Calculated properties

WGeSi in I4mm
functional: HSE06
cell volume per atom: 14.1 Å^3/atom

CuScSe2 in P3m1
functional: r2SCAN
cell volume per atom: 24.7 Å^3/atom

W4GeSi7 in P4mm
functional: rev-vdW-DF2
ΔE_f: -0.26 eV atom⁻¹

LiHgBr3 in C2/m
functional: optB88-vdW
calculated minimum direct energy gap: 1.749 eV